Compound  Symmetry  System  Functional  Remark  Result
amorphous 2:1:3 indium-gallium-zinc oxide  -  In atom (bonded to 6 O; to 5 O without the defect; 3.84 Å from the defect) at an O vacancy holding two H (charge +2; as one H on metal and a hydroxyl; the missing O was bonded to 2 In and 2 Zn; nearest metals In at 2.1 Å, In at 2.2 Å, Zn at 2.6 Å, Zn at 3.1 Å and Zn at 3.2 Å)  r2SCAN  not checked against measurements; a learned potential made the glass; without the cell's charged background, about 0.2 eV higher per unit of positive charge; with the core hole its sign may differ  initial-state In 1s binding-energy shift (relative to its element's mean in the defect-free film) 0.32 eV; initial-state In 1s binding-energy shift (relative to the same atom without the defect) 0.38 eV
4H-SiC  P63mc  As on Si's site next to B on C's site, on the quasi-cubic site of C and the quasi-cubic site of Si, net spin 1 μB at charge +1 and 0 μB at charge 0  HSE06  -  transition level above valence band (+1/0) 0.08 eV; transition level below conduction band (+1/0) 3.06 eV
α-quartz silica  #154  S_O–Hᵢ center, N↑ − N↓ equivalent to 0 μB at q = +1 and 1 μB at q = 0, higher-lying local minimum at q = 0  r2SCAN  one charge is never the lowest (negative U); one vibration describes it poorly; from an extrapolated curve; such values missed their lab check  Huang Rhys factor (charge 0, from the geometry of charge +1) 39
bare (0001) face of beta-Si₃N₄  -  C atom (in CH3; bonded to 3 H, and to Si of the surface) of reacted SiHMe3 (split into C2H7Si (on N and Si) and CH3 (on Si)), θ = 0.67 nm⁻²  r2SCAN ΔSCF on r2SCAN+rVV10 geometries  its lab check passed, but had no case like this; the surface is metastable, as it has a lower form; other products may be lower  core-level C 1s binding energy (from the vacuum level of the adsorbate-free surface, calibrated to one measured line) 289.24 eV
Mo (molybdenum)  #229  randomly distributed Pd_Mo substitutional defects, concentration of 12.0 per 100 host sites  PBEsol  -  density 10.7 g/cm³; volume change from the perfect crystal with as many sites (uncertain by 0.5 points or more) -0.4 %
Th hopping along the Ir/TiN coincidence interface (Ir(111) ∥ TiN(111), Ti-terminated)  -  16:13 heterointerface supercell, azimuthal angle 13.9°, misfit strain of 0.8% and 0.8% accommodated in TiN  RPBE  the same calculation in r2SCAN missed its lab check; an idealized interface  energy of the substitutional Th above the most stable state of Th there 0.00 eV; energy of the pair of substitutional Th and a vacancy on Ir sites above the most stable state of Th there 0.18 eV
amorphous InZnO_x (In/Zn = 1/1)  -  O atom (bonded to 2 In and 2 Zn; 3.10 Å from the defect) at an O vacancy holding one H (charge +1; as H on metal; the missing O was bonded to 2 In and 2 Zn; nearest metals Zn at 1.9 Å, In at 2.1 Å, In at 2.2 Å, Zn at 2.3 Å and Zn at 3.0 Å)  HSE06 on r2SCAN geometries  such values missed their lab check; a learned potential made the glass  quadrupole coupling C_Q of ¹⁷O 1.92 MHz
pristine (101̄0) face of AlN  -  ordered monolayer of the phosphonic acid C18H39O3P (R-PO(OH)2 → RPO3H* + H*, R = octadecyl, H* on a surface anion), 2.59 molecules per square nanometre, with 2 in the computational cell  rev-vdW-DF2  this kind of calculation missed its lab check; such tilts were far too large; protons moved, so the layer isn't quite the equation's product  mean tilt of the tails from the surface normal 62.5 degrees